amorphous La2Hf2O7, interstitial N, mean over sites / HSE06 (remark: this method missed its lab check; a learned potential made the glass) / vertical charge transition level above the VBM, charge -3 to -2 1.15 eV / -3 → -2 charge transition level below the conduction band bottom, atoms fixed in the relaxed structure of charge state -3 4.18 eV
amorphous Ga2O3, Fe on Ga's site, mean over sites / HSE06 (remark: this method missed its lab check; a learned potential made the glass) / vertical charge transition level above the VBM, charge +1 to 0 2.49 eV / +1 → 0 charge transition level below the conduction band bottom, atoms fixed in the relaxed structure of charge state +1 1.27 eV / vertical charge transition level above the VBM, charge -1 to 0 2.17 eV / -1 → 0 charge transition level below the conduction band bottom, atoms fixed in the relaxed structure of charge state -1 1.58 eV